DFT results

α-cristobalite SiO2(101) with a single-silanol density of 4.9 nm⁻², reaction B-O-H* + Ti(OMe)4 → B-O-Ti(OMe)3* + MeOH (next cycle's ligand exchange; following O-H* + BCl3 → O-BCl2* + HCl and then O-BCl2* + H2O → O-BCl(OH)* + HCl and then O-BCl(OH)* + H2O → O-B(OH)2* + HCl; the grafted B is bonded to one O of the surface), computational cell spanning 1.63 nm^2 | HSE06-D3(BJ)//r2SCAN+rVV10 with a ωB97M-V cluster correction (remark: not checked against measurements) | reactant adsorption energy (negative if bound): -1.30 eV | reaction energy with reactants and products at infinite separation: -0.54 eV | net energy change for adsorption plus surface reaction, starting from separated reactants and excluding product desorption: -1.21 eV | desorption energy E_des of the gaseous product: 0.68 eV